| Formula | Symmetry | Functional | Result |
|---|---|---|---|
| monoclinic Li6Gd(BO3)3 | P21/c, no. 14 | DFT (r2SCAN) | mean onsite force constant of the lithium atoms 73 N/m; mean onsite force constant of the gadolinium atoms 245 N/m; mean onsite force constant of the boron atoms 635 N/m; mean onsite force constant of the oxygen atoms 314 N/m |
| Ti3Pt4Sb4 | I-42m | DFT (r2SCAN) | mean onsite force constant of the titanium atoms 171 N/m; mean onsite force constant of the platinum atoms 194 N/m; mean onsite force constant of the antimony atoms 180 N/m |
| monoclinic Sm3SbO3 | C2/m, no. 12 | DFT (r2SCAN) | mean onsite force constant of the samarium atoms 177 N/m; mean onsite force constant of the antimony atoms 87 N/m; mean onsite force constant of the oxygen atoms 142 N/m |
| monoclinic ScSbS3 | P21/m, no. 11 | r2SCAN+rVV10 | mean onsite force constant of the scandium atoms 126 N/m; mean onsite force constant of the antimony atoms 133 N/m; mean onsite force constant of the sulfur atoms 102 N/m |
| LiNdTi2O6 | Pmc21 | DFT (r2SCAN) | mean onsite force constant of the lithium atoms 44 N/m; mean onsite force constant of the neodymium atoms 243 N/m; mean onsite force constant of the titanium atoms 374 N/m; mean onsite force constant of the oxygen atoms 197 N/m |
| α′-Ga2S3 | Cc, no. 9 | DFT (r2SCAN) | mean onsite force constant of the gallium atoms 184 N/m; mean onsite force constant of the sulfur atoms 154 N/m |
| orthorhombic lanthanum bismuth oxide (La3BiO7) | Cmcm, no. 63 | DFT (r2SCAN) | mean onsite force constant of the lanthanum atoms 180 N/m; mean onsite force constant of the bismuth atoms 451 N/m; mean onsite force constant of the oxygen atoms 139 N/m |
| CaMg2Ti2O7 | Cmc21 | DFT (r2SCAN) | mean onsite force constant of the calcium atoms 147 N/m; mean onsite force constant of the magnesium atoms 155 N/m; mean onsite force constant of the titanium atoms 339 N/m; mean onsite force constant of the oxygen atoms 200 N/m |
| tetragonal Mn-Co-Ga compound MnCo2Ga3 | P4/mmm, no. 123 | DFT (r2SCAN) | mean onsite force constant of the manganese atoms 103 N/m; mean onsite force constant of the cobalt atoms 140 N/m; mean onsite force constant of the gallium atoms 145 N/m |
| triclinic niobium sulfide (Nb2S9) | P-1, no. 2 | r2SCAN+rVV10 | mean onsite force constant of the niobium atoms 395 N/m; mean onsite force constant of the sulfur atoms 169 N/m |
| rhombohedral potassium zinc arsenide (K4ZnAs2) | R-3m, no. 166 | r2SCAN+rVV10 | mean onsite force constant of the potassium atoms 26 N/m; mean onsite force constant of the zinc atoms 122 N/m; mean onsite force constant of the arsenic atoms 87 N/m |
| tetragonal calcium zinc nitride (Ca2ZnN2) | I4/mmm, no. 139 | DFT (r2SCAN) | mean onsite force constant of the calcium atoms 118 N/m; mean onsite force constant of the zinc atoms 232 N/m; mean onsite force constant of the nitrogen atoms 175 N/m |
| tetragonal Mn-Pt compound MnPt2 | I41/amd, no. 141 | DFT (r2SCAN) | mean onsite force constant of the manganese atoms 120 N/m; mean onsite force constant of the platinum atoms 185 N/m |
| orthorhombic Y2SeS2 | Immm, no. 71 | r2SCAN+rVV10 | mean onsite force constant of the yttrium atoms 138 N/m; mean onsite force constant of the selenium atoms 91 N/m; mean onsite force constant of the sulfur atoms 116 N/m |
| hexagonal niobium nitride (Nb5N6) | P63/mcm, no. 193 | DFT (r2SCAN) | mean onsite force constant of the niobium atoms 318 N/m; mean onsite force constant of the nitrogen atoms 242 N/m |
| Na2Ge3P3 | C2/m | DFT (r2SCAN) | mean onsite force constant of the sodium atoms 25 N/m; mean onsite force constant of the germanium atoms 180 N/m; mean onsite force constant of the phosphorus atoms 156 N/m |
| LiYMo3O8 | P3m1 | r2SCAN+U | mean onsite force constant of the lithium atoms 120 N/m; mean onsite force constant of the yttrium atoms 161 N/m; mean onsite force constant of the molybdenum atoms 407 N/m; mean onsite force constant of the oxygen atoms 204 N/m |
| rhombohedral magnesium mercury sulfide (Mg4HgS5) | R3m, no. 160 | DFT (r2SCAN) | mean onsite force constant of the magnesium atoms 110 N/m; mean onsite force constant of the mercury atoms 78 N/m; mean onsite force constant of the sulfur atoms 122 N/m |
| Co21Ga2B6 | Fm-3m | DFT (r2SCAN) | mean onsite force constant of the cobalt atoms 177 N/m; mean onsite force constant of the gallium atoms 123 N/m; mean onsite force constant of the boron atoms 164 N/m |
| orthorhombic hafnium molybdenum silicide (HfMoSi) | Pnma, no. 62 | DFT (r2SCAN) | mean onsite force constant of the hafnium atoms 192 N/m; mean onsite force constant of the molybdenum atoms 259 N/m; mean onsite force constant of the silicon atoms 215 N/m |
| orthorhombic Mn3SiO4F2 | Pnma, no. 62 | r2SCAN+U | mean onsite force constant of the manganese atoms 148 N/m; mean onsite force constant of the silicon atoms 721 N/m; mean onsite force constant of the oxygen atoms 269 N/m; mean onsite force constant of the fluorine atoms 86 N/m |
| hexagonal yttrium manganese indium sulfide (Y3MnInS7) | P63, no. 173 | DFT (r2SCAN) | mean onsite force constant of the yttrium atoms 108 N/m; mean onsite force constant of the manganese atoms 77 N/m; mean onsite force constant of the indium atoms 184 N/m; mean onsite force constant of the sulfur atoms 113 N/m |
| rhombohedral MnHf(SO4)3 | R3c, no. 161 | r2SCAN+U | mean onsite force constant of the manganese atoms 143 N/m; mean onsite force constant of the hafnium atoms 413 N/m; mean onsite force constant of the sulfur atoms 1268 N/m; mean onsite force constant of the oxygen atoms 380 N/m |
| tetragonal Cu2Te2O5Cl2 | P-4, no. 81 | DFT (r2SCAN) | mean onsite force constant of the copper atoms 200 N/m; mean onsite force constant of the tellurium atoms 407 N/m; mean onsite force constant of the chlorine atoms 66 N/m; mean onsite force constant of the oxygen atoms 218 N/m |